Crystal	Symmetry	Theory	Result
CuLaO3	P4/mbm, no. 127	HSE	calculated minimum direct band gap 2.27 eV
ordered Zr0.5Ti1.5Ru	P4/mmm, no. 123	r²SCAN	shortest Ti–Ru bond length 2.64 Å; shortest Zr–Ti bond length 3.00 Å
CuLa2Pd2	Immm, no. 71	r²SCAN	unscreened free-electron (Drude) plasma energy 3.83 eV; lowest of the three principal unscreened plasma energies 3.31 eV; lowest-energy plasmon 6.29 eV; plasmonic quality factor −ε_1/ε_2 at 633 nm 0.26; solar absorptance α_s (opaque) 44 %; VLT (10 nm film) 34 %
Al3Sc2Y	P4/mmm, no. 123	r²SCAN	imaginary part of the dielectric constant due to interband transitions at 0.5 eV 12; imaginary part of the dielectric constant due to interband transitions at 0.75 eV 16; imaginary part of the dielectric constant due to interband transitions at 1 eV 23; imaginary part of the dielectric constant due to interband transitions at 1.25 eV 29; imaginary part of the dielectric constant due to interband transitions at 1.5 eV 34; imaginary part of the dielectric constant due to interband transitions at 2 eV 29
SrLa2Rh4As4	Pmmm	r²SCAN	ρ × λ (worst axis) 53.3 ×10⁻¹⁶ Ω m²
HfSe6Ta2	C2/m, no. 12	r²SCAN+rVV10	lightness (L*) 69; CIE a* -1; color parameter b* 22; CIELAB chroma 22
CH7N9	P2_1/c, no. 14	r²SCAN+rVV10	zz component of the C electric-field-gradient tensor in its principal axis system 2.58 ×10²¹ V/m²; carbon electric field gradient (EFG) asymmetry parameter 0.12
Cs2Cu2NbTe4	C222, no. 21	r²SCAN+rVV10	heat of formation -0.67 eV/atom
BIr2Rh4Sc2	I4/mmm, no. 139	r²SCAN	cell volume per atom 14.1 Å³/atom
Ag2RaS4Sn	I222, no. 23	r²SCAN with spin–orbit coupling	hole-band spin splitting 1 meV; conduction-electron spin splitting 0.00 meV
Sr2Pd4ZnSn3	P-4m2	r²SCAN	volumetric mass density 7.54 g/cm^3
PdPtSe2	P-4m2, no. 115	r²SCAN	heat of formation -0.37 eV/atom
MgP	P4_2/mnm, no. 136	r²SCAN	cell volume per atom 22.6 Å³/atom
CaSeTeY	R3m, no. 160	r²SCAN+rVV10	Ca 3d contribution to N(E_F) in states per eV per Ca atom 0.32; Y 4d contribution to N(E_F) in states per eV per Y atom 1.03; Te 5s contribution to N(E_F) in states per eV per Te atom 0.004; Te 5p contribution to N(E_F) in states per eV per Te atom 0.072; Se 4p contribution to N(E_F) in states per eV per Se atom 0.058
SrCaMgSbAs	Cmc21	r²SCAN+rVV10 shifted to the HSE06 gap	n(0) 2.86; high-frequency relative permittivity 8.18; real refractive index (589 nm) 3.41; Δn(λ → ∞) 0.060; birefringence (λ = 589 nm) 0.132; direct absorption onset at α = 1 μm⁻¹ 2.19 eV
AgAlHfPd	F-43m, no. 216	r²SCAN	mean Bader effective charge Q_B of Hf 1.68 e; mean Bader effective charge Q_B of Pd -1.61 e; mean Bader effective charge Q_B of Ag -1.04 e; mean Bader effective charge Q_B of Al 0.97 e
Nb2RuV	P4/mmm, no. 123	r²SCAN	reflectance at a wavelength of 450 nm 58 %; reflectance at a wavelength of 550 nm 65 %; reflectance at a wavelength of 633 nm 66 %; reflectance at a wavelength of 650 nm 66 %
Cu2GeMgTe4	I-42m, no. 121	HSE	calculated VBM–CBM gap 0.88 eV
Ca2Ge3Pt4Sc	P-4m2, no. 115	r²SCAN	mean imaginary dielectric constant ε₂ due to interband transitions at wavelengths of 800 to 2500 nm 34
NbW4Ir5	P4/mmm	r²SCAN	N(E_F) including spin-orbit coupling 0.50 per eV per atom; cohesive energy per atom with spin-orbit coupling (SOC) 7.21 eV/atom
HfNi2Sc	Fm-3m, no. 225	r²SCAN	cell volume per atom 15.7 Å³/atom
Cu4GaZr	F-43m, no. 216	r²SCAN	unscreened free-electron (Drude) plasma energy 3.96 eV; lowest-energy plasmon 14.43 eV; plasmonic quality factor −ε_1/ε_2 at 633 nm 0.51; solar absorptance α_s (opaque) 34 %; VLT (10 nm film) 16 %; mean imaginary dielectric constant ε₂ due to interband transitions at wavelengths of 800 to 2500 nm 37
In2SnY5	I4/mcm, no. 140	r²SCAN	heat of formation -0.62 eV/atom
H2Se3Th2	Immm, no. 71	r²SCAN shifted to the HSE06 gap	n (E ∥ a, λ = 589 nm) 3.05; refractive index n along [010] at λ = 589 nm 3.14; refractive index along the c axis at 589 nm 3.21